When Au3Cu (space group I4/mmm) is calculated with DFT-HSE06, the bulk modulus B0 is 142 GPa.
When Ru2Pt3Ag3 (space group Pmm2) is calculated with HSE12, the computed band gap is 0.0 eV.
When Ti6Co5Ir (space group Immm) (uniaxial [010] strain of -1%) is calculated with DFT-PBEsol, the total magnetic moment per atom is 0.4 μB/atom.
When CdTe (space group P4_2/mnm) is calculated with DFT-PBEsol, the mh* (harmonic average over directions) is 0.190 m₀. Experimentally, CdTe (zincblende, F-43m) has a hole mass of 0.63 m_e (300 K).
We ran DFT-r2SCAN on Sn (space group Cmcm) (remark: doubtful: it relaxed to a cell whose proportions differ from the given one's by over 8%) and found that its electronic density of states near the Fermi level (within about 0.4 eV) is 0.521 states/eV per atom.
We ran rVV10 on C12H12Se4 (space group C2/m) (pressurized to 4.5 GPa) and found that its computed band gap is 1.2 eV.
When ordered Ba0.5Sr0.25Ca0.25S (space group Imma) is calculated with DFT (LDA), the computed band gap is 2.0 eV.
We ran DFT-r2SCAN on MnFe4Pt3Co4 (space group Pmmm) and found that its electronic density of states near the Fermi level (within about 0.4 eV) is 0.688 states/eV per atom, its spin polarization around the Fermi energy is -56.48 %, its isotropic shear modulus μ (Hill approximation) is 61.01 GPa, its Hill Young's modulus EH is 165.0 GPa, its largest local magnetic moment (spin contribution) is 3.843 Bohr magnetons and its Poisson's ratio (Hill) is 0.352.
We ran DFT-PBEsol on AgAuN2O6 (space group P2) and found that its minimum first-shell coordination distance d_min of N is 1.249 Å and its longest N–neighbour distance in the first coordination sphere is 1.328 Å.
We ran PET-OMat-S (machine-learned potential) on Cu4ZnAl (space group P-1) (remark: without LO-TO splitting) and found that its highest phonon wavenumber at q = 0 (without LO–TO splitting) is 294 cm⁻¹.
We ran DFT-PBEsol on Ba3V2O8 (space group C2/m) (remark: doubtful: it relaxed to a cell whose proportions differ from the given one's by over 8%) and found that its computed band gap is 3.7 eV. Experiment gives Ba3V2O8 (rhombohedral, R-3m) an optical gap of 4.0 eV (fundamental absorption boundary, optical absorption).
We ran PBEsol+D3(BJ) on Li3PO4 (space group P-43m) and found that its computed smallest valence-to-conduction band gap at the same k-point is 6.322 eV. Experiment gives Li3PO4 (γ, Pnma) a band gap of 8.0 eV (single crystal).
When Na2Li4UO6 (space group P-3m1) is calculated with PBEsol+U+D3(BJ), the average volume per atom is 12 Å³/atom.
When W2Mo2CrC5 (space group Amm2) is calculated with DFT-r2SCAN, the average volume per atom is 10 Å³/atom.
We ran DFT (LDA) on CmS2 (space group P21/m) and found that its largest local magnetic moment (spin contribution) is 6.607 Bohr magnetons.
When Ga7P3AsSb3 (space group Imm2) is calculated with DFT-PBEsol, the electronic density of states near the Fermi level (within about 0.4 eV) is 0.446 states/eV per atom.
When CdBi2S4 (space group R-3m) (+1.5% [1-100] uniaxial strain, lateral dimensions fixed) is calculated with HSE06+D3, the computed smallest valence-to-conduction band gap at the same k-point is 1.681 eV, the ΔE vs. the undeformed cell is 1.318 meV/atom and the uniaxial stress (tension positive) is 1.346 GPa.
When Ca2Pd2Al (space group Fdd2) is calculated with PET-OMat-S (machine-learned potential), the average volume per atom is 22 Å³/atom.
When Ta3Pd2 (space group I4/mmm) (-3% biaxial strain in the (100) plane) is calculated with LAK, the electronic density of states near the Fermi level (within about 0.2 eV) is 0.690 states/eV per atom.
When SbSeBr (space group P6_3mc) (constrained to the SbSeCl lattice) is calculated with r2SCAN+D4, the computed band gap is 1.0 eV. As measured, unstrained SbSeBr (SbSI type, Pnma) has a band gap of 1.84 eV.
When CsBiS2 (space group R3m) is calculated with DFT-PBEsol, the Debye characteristic temperature from elastic data is 205.0 K.
We ran r2SCAN-L on Zr3Pt2NiGe3 (space group P3m1) and found that its computed band gap is 0.9 eV.
When SrHfPb2O6 (space group F-43m) (on the lattice of CaHfPb2O6) is calculated with DD-RSH-CAM, the computed smallest valence-to-conduction band gap at the same k-point is 5.202 eV and the median of the optical transition energies is 9.515 eV.
We ran DFT-PBEsol on InAl2 (space group P-3m1) (-3% biaxial strain in the (0001) plane, other dimensions held) and found that its electronic density of states near the Fermi level (within about 0.2 eV) is 0.404 states/eV per atom, its average Fermi velocity is 12.94 10⁵ m/s, its ΔE vs. the undeformed cell is 20.26 meV/atom and its avg. in-plane stress (+ = tension) is -5.773 GPa.